DFT results

Q: What does TPSS give for Y3AlIn2N6 [No. 157]?
A: The hole effective mass m_h* harmonically averaged over directions is 2.005 m_0.

Q: What does PBE give for Pb3HfTi2O9 [No. 25] (remark: doubtful)?
A: The hole effective mass m_h* harmonically averaged over directions is 0.555 m_0.

Task: estimate the mBJ result for Sr2OCl2 [No. 65] (on the lattice of Ba2OCl2) (remark: doubtful).
Answer: hole effective mass m_h* harmonically averaged over directions 4.913 m_0

Q: What does PBEsol give for InAlSb2 [Cm] (+1.5% biaxial strain in the (010) plane) (remark: doubtful: the gap is so narrow that the bands may be inverted)?
A: The hole effective mass m_h* harmonically averaged over directions is 0.057 m_0.

Q: What does rev-vdW-DF2 give for Ge2Bi2Te5 [R3m] (remark: doubtful: the gap is so narrow that the bands may be inverted)?
A: The hole effective mass m_h* harmonically averaged over directions is 0.335 m_0.

Task: estimate the RPBE result for Al2AsSb [No. 115].
Answer: hole effective mass m_h* harmonically averaged over directions 0.178 m_0, Voigt–Reuss–Hill shear modulus 33.43 GPa, aggregate Young's modulus Y (VRH) 83.05 GPa, elastic constant C11 105.2 GPa and elastic constant C12 18.48 GPa

Q: What does PBE+D3(BJ) give for Cd2Hg2Cl3I5 [Pmm2] (+2% biaxial strain in the (001) plane)?
A: The hole effective mass m_h* harmonically averaged over directions is 0.848 m_0, the energy difference ΔE with respect to the unstrained lattice is 1.300 meV/atom and the half-trace of the in-plane stress tensor (compression negative) is 0.287 GPa.

Task: estimate the PBE result for rhombohedral KNbO3 [R3m] (remark: doubtful).
Answer: hole effective mass m_h* harmonically averaged over directions 1.748 m_0

Q: What does r2SCAN give for CdZn3S2Te2 [No. 35] (+0.5% uniaxial strain along [001])?
A: The hole effective mass m_h* harmonically averaged over directions is 0.289 m_0, the energy difference ΔE with respect to the unstrained lattice is 0.029 meV/atom and the stress along the uniaxial loading direction (positive for tension) is 0.201 GPa.

Q: What does PBEsol give for Cd5S3SeTe [No. 44] (remark: doubtful)?
A: The hole effective mass m_h* harmonically averaged over directions is 0.193 m_0.

Q: What does PBE give for clinopyroxene magnesium metagermanate?
A: The hole effective mass m_h* harmonically averaged over directions is 2.148 m_0.

Task: estimate the r2SCAN result for Cd2ZnSeTe2 [No. 44] (+1% biaxial strain in the (100) plane).
Answer: hole effective mass m_h* harmonically averaged over directions 0.211 m_0, energy difference ΔE with respect to the unstrained lattice 1.360 meV/atom and half-trace of the in-plane stress tensor (compression negative) 0.807 GPa

Task: estimate the PBE result for Ag3CuI4 [No. 215] (+2.4% biaxial strain in the (110) plane, other dimensions held).
Answer: hole effective mass m_h* harmonically averaged over directions 0.520 m_0, energy difference ΔE with respect to the unstrained lattice 7.261 meV/atom and half-trace of the in-plane stress tensor (compression negative) 1.376 GPa

Q: What does PBEsol give for Sr2SnS4 [No. 40] (-2% uniaxial strain along [100]) (remark: doubtful)?
A: The hole effective mass m_h* harmonically averaged over directions is 0.809 m_0.

Q: What does WC give for InGa4P5 [Imm2] (+1.5% uniaxial strain along [100])?
A: The hole effective mass m_h* harmonically averaged over directions is 0.173 m_0.

Task: estimate the PBE result for rutile germanium dioxide [No. 136] (+3% shear strain between [110] and [001]).
Answer: hole effective mass m_h* harmonically averaged over directions 1.348 m_0, energy difference ΔE with respect to the unstrained lattice 3.557 meV/atom and shear stress component 3.892 GPa

Task: estimate the PBE result for tungsten trioxide (WO3) [No. 221] (remark: doubtful).
Answer: hole effective mass m_h* harmonically averaged over directions 1.735 m_0

Q: What does PBE give for Mg3Zn2O5 [No. 166] (+3% uniaxial strain along [0001], other dimensions held)?
A: The hole effective mass m_h* harmonically averaged over directions is 1.195 m_0, the energy difference ΔE with respect to the unstrained lattice is 8.066 meV/atom and the stress along the uniaxial loading direction (positive for tension) is 8.990 GPa.

Task: estimate the WC result for SrAl2ZrO6 [No. 155] (at 12 GPa) (remark: doubtful).
Answer: hole effective mass m_h* harmonically averaged over directions 1.095 m_0

Q: What does r2SCAN+D4 give for HInO2 [No. 31] (-3.6% biaxial strain in the (001) plane, other dimensions held) (remark: doubtful)?
A: The hole effective mass m_h* harmonically averaged over directions is 1.424 m_0.

Task: estimate the PBEsol result for CaZn3O4 [No. 160] (-2.4% uniaxial strain along [11-20]).
Answer: hole effective mass m_h* harmonically averaged over directions 1.017 m_0, energy difference ΔE with respect to the unstrained lattice 1.709 meV/atom and stress along the uniaxial loading direction (positive for tension) -2.227 GPa

Q: What does r2SCAN give for rock-salt silver bromide [No. 225] (+1% biaxial strain in the (111) plane) (remark: doubtful)?
A: The hole effective mass m_h* harmonically averaged over directions is 0.580 m_0.
As measured, unstrained AgBr (Fm-3m) has a hole mass of 1.1 m_e (polaron mass, cyclotron resonance).

Q: What does WC give for cesium arsenide (Cs3As) [No. 225]?
A: The hole effective mass m_h* harmonically averaged over directions is 0.733 m_0.

Q: What does PBEsol give for Y2InGaS6 [No. 187] (remark: doubtful: the gap is so narrow that the bands may be inverted)?
A: The hole effective mass m_h* harmonically averaged over directions is 0.606 m_0.